the reaction CH3C(O)N* + O* → CH2C(O)N* + OH* on Cu(111)
functional: optB88-vdW//rev-vdW-DF2
remark: not checked against measurements
energy of reaction with all species adsorbed separately: 0.79 eV

a-SiO2 (4.1 OH/nm²), reaction OctPO3H2 → C8H18O3P* + H* (by O-H scission, opening one of the surface's Si-O bonds; OctPO3H2 = octylphosphonic acid), in-plane cell area 2.90 nm²
functional: HSE06-D3(BJ)//r2SCAN+rVV10
remark: not checked against measurements; one patch of a glass that a learned potential made; the slab has a lower form
reaction energy before product desorption, relative to the separated reactants: -2.05 eV

amorphous hydrogenated silicon nitride (SiN:H) with 20 atomic percent hydrogen (simulation cell Si44N62H26), reaction Si-N + HBr → Si-Br + H-N of one molecule with one Si-N bond, min. found across such bonds
functional: r2SCAN+rVV10
remark: this method missed its lab check on reaction energies; the glass is a bond-switching model; includes a lasting rearrangement of the glass
energy change on reaction, starting from the free gas and the gas-free glass (negative when favoured): -1.27 eV

SnF4(001) facet, ligand transfer F* + Al(CH3)3 → CH3* + AlF(CH3)2, which hands CH3 to a top Sn atom (originally bonded to 6 F), 1.65 nm² slab cell
functional: r2SCAN+rVV10
remark: not checked against measurements
reaction energy from the separated reactants to the separated products: -2.00 eV
energy of the adsorbed products relative to the separated reactants, before desorption: -3.08 eV
energy change on desorption of the gaseous product: 1.09 eV

carbon-depositing step CCHCHCHC* → CHCHCHC* + C* on the (111) face of iridium
functional: optB88-vdW//rev-vdW-DF2
remark: not checked against measurements
energy of reaction with all species adsorbed separately: 0.71 eV

reaction SiF* → F* + Si* on Si-terminated C49-TiSi2(021) (axes a < c < b)
functional: rev-vdW-DF2
remark: not checked against measurements
energy of reaction with all species adsorbed separately: 0.23 eV

bare tungsten(110), reaction TaCl5 → TaCl4* + Cl* at a full inhibitor layer of (dimethylamino)trimethylsilane (bound by SiMe3(NMe2) → SiC5H14N* + ½ H2; 2.0 per nm²), in-plane cell area 1.48 nm²
functional: r2SCAN+rVV10
remark: not checked against measurements; the inhibitors move aside, over an unknown barrier
reaction energy before product desorption, relative to the separated reactants: -3.55 eV

amorphous WO3 with 4.1 OH/nm² (model of the native oxide on W), reaction O-H* + Ru(EtCp)2 → O-Ru(EtCp)* + EtCpH (Ru(EtCp)2 = bis(ethylcyclopentadienyl)ruthenium) at a full inhibitor layer of (dimethylamino)trimethylsilane (bound by SiMe3(NMe2) + H* → SiC3H9* + C2H7N; 2.7 per nm²), less one molecule per cell,, in-plane cell area 1.46 nm²
functional: r2SCAN+rVV10
remark: not checked against measurements; one patch of a glass that a learned potential made
reaction energy before product desorption, relative to the separated reactants: 1.71 eV
reaction energy from the separated reactants to the separated products: 1.67 eV

AlH2(CH3)(ads) → AlH2(ads) + CH3(ads) on mixed-terminated (Al/Ir) IrAl(110)
functional: rev-vdW-DF2
remark: this method puts whole depositions too far uphill; a bond is so stretched that an adsorbate may be little more than its pieces
energy of reaction with all species adsorbed separately: 0.71 eV

bare molybdenum(110), reaction Mo(NMe2)4 → C8H23MoN4* + H* (by C-H scission; Mo(NMe2)4 = tetrakis(dimethylamido)molybdenum) at a full inhibitor layer of butanethiol (bound by BuSH → C4H9S* + ½ H2; 5.9 per nm²), less one molecule per cell,, in-plane cell area 1.54 nm²
functional: rev-vdW-DF2//r2SCAN+rVV10
remark: not checked against measurements; a product has no bond to the surface, and might desorb
reaction energy before product desorption, relative to the separated reactants: 0.79 eV

reaction Mo((CH3)3CN)2(N(CH3)2)(NH3)* → Mo((CH3)3CN)2(HN(CH3)2)(NH2)* on Mo/N-terminated β-Mo2N(001)
functional: r2SCAN+rVV10//rev-vdW-DF2
remark: this method puts whole depositions too far uphill; the program warned about an electronic state
energy of reaction with all species adsorbed separately: -0.13 eV

CH3N(CH2)NH2(ads) → CH3N(CH)NH2(ads) + H(ads) on the Ni(111) surface
functional: r2SCAN+rVV10//rev-vdW-DF2
remark: not checked against measurements
energy of reaction with all species adsorbed separately: 0.07 eV

Si(100)-(2×1), with one Br on each dimer atom, etch step (*Si)2(*SiBr)SiBr + Br2(g) → (*Si)2SiBr2 + *SiBr2 (Br2 breaking the Si-Si dimer bond), 1.18 nm² cell
functional: HSE06-D3(BJ)//r2SCAN+rVV10 with a ωB97M-V cluster correction
remark: not checked against measurements; a ligand bridges two atoms, which the equation doesn't show
ΔE from the separated reactants to the product: -0.06 eV

hydroxylated m-ZrO2(-111) with 4.5 bridging OH/nm², reaction [C4H9S]* + Ru(EtCp)2 → EtCp* + [C4H9S]Ru(EtCp)* (Ru(EtCp)2 = bis(ethylcyclopentadienyl)ruthenium) at a full inhibitor layer of butanethiol (bound by BuSH + OH* → C4H9S* + H2O; 3.0 per nm²), less one molecule per cell,, in-plane cell area 1.33 nm²
functional: optB88-vdW//r2SCAN+rVV10
remark: not checked against measurements
reaction energy before product desorption, relative to the separated reactants: 0.40 eV

transfer of hfac from adsorbed Rh(hfac)(CO) to the Rh(111) surface to leave adsorbed Rh(CO), hfac: hexafluoroacetylacetonate
functional: r2SCAN+rVV10//rev-vdW-DF2
remark: this method puts whole depositions too far uphill; the slab's lower magnetic state isn't used
energy of reaction with all species adsorbed separately: 0.14 eV

(10-10) face of GaN with no preadsorbed species, etch step (*Cl)2(*N)GaCl → the surface without it + GaCl3(g) (GaCl3 leaving; once the site has reacted with 3 Cl2), A_cell = 0.99 nm²
functional: rev-vdW-DF2//r2SCAN+rVV10
remark: not checked against measurements; it's only for a move to another site
reaction energy (to the adsorbed products, before desorption): -0.88 eV

clean Si(001)-(2×1), reaction C2H2(g) → C2H2* (addition to dangling bonds; one C atom bonds to each site) at neighbouring atoms of two dimers in one row (bare Ge and bare Ge), in-plane supercell area 2.36 nm²
functional: r2SCAN+rVV10
remark: not checked against measurements; a state with two lone dangling bonds may have a lower, spin-polarized form
ΔE_rxn from the separated reactants to the product: -2.04 eV

reaction Al(Me-amd)(C2H5)* → Al(Me-amd)* + C2H5* on Al-terminated θ-CuAl2(001), Me-amd: N,N'-dimethylacetamidinate
functional: optB88-vdW//rev-vdW-DF2
remark: this method puts whole depositions too far uphill
energy of reaction with all species adsorbed separately: 0.33 eV

a-Al2O3 (7.2 OH/nm²), reaction [C6H5S]* + MoO2Cl2 → Cl* + [C6H5S]MoO2Cl at a full inhibitor layer of benzenethiol (bound by PhSH + OH* → C6H5S* + H2O; 2.7 per nm²), in-plane cell area 1.11 nm²
functional: optB88-vdW//r2SCAN+rVV10
remark: not checked against measurements; one patch of a glass that a learned potential made; the slab has a lower form
reaction energy before product desorption, relative to the separated reactants: -1.49 eV
reaction energy from the separated reactants to the separated products: -0.07 eV

amorphous Si3N4, surface groups: 4.3 NH2/nm² + 4.3 NH/nm², reaction N-H* + Hf(OtBu)4 → N-Hf(OtBu)3* + tBuOH (Hf(OtBu)4 = tetrakis(tert-butoxo)hafnium) at a full inhibitor layer of acetic acid (bound by AcOH + NH2* → C2H3O2* + NH3; 4.3 per nm²), in-plane cell area 1.16 nm²
functional: r2SCAN+rVV10
remark: not checked against measurements; its edge-sharing tetrahedra may be unusually reactive; one patch of a glass that a learned potential made; the slab has a lower form
reaction energy from the separated reactants to the separated products: 1.10 eV

the reaction CHCHCHCHCH* + O* → CHCHCHCHC* + OH* on Ru(10-11)
functional: optB88-vdW//rev-vdW-DF2
remark: not checked against measurements
energy of reaction with all species adsorbed separately: -0.09 eV

Ti(CH3)Br3 dissociation into TiBr3 and CH3 on the Al-terminated (110) surface of γ-TiAl
functional: optB88-vdW//rev-vdW-DF2
remark: this method puts whole depositions too far uphill
energy of reaction with all species adsorbed separately: 0.30 eV

surface dissociation step CO2* + * → CO* + O* on Co/Si-terminated CoSi2(110)
functional: rev-vdW-DF2
remark: not checked against measurements
energy of reaction with all species adsorbed separately: -1.58 eV

phosphosilicate glass (PSG) with P:Si = 1:8 (Si32P4O74 model), reaction Si-O + NH3 → Si-NH2 + H-O of one molecule with one Si-O bond, at one 1.63 Å bond picked for a low transition state and for a low product, with the attacked Si bonded to 4 O, and the leaving O to 1 P and 1 Si at an angle of 155° to the bond
functional: r2SCAN on r2SCAN+rVV10 geometries
remark: the same calculation in r2SCAN+rVV10 missed its lab check on reaction energies; the glass is a bond-switching model
energy change on reaction, starting from the free gas and the gas-free glass (negative when favoured): -0.06 eV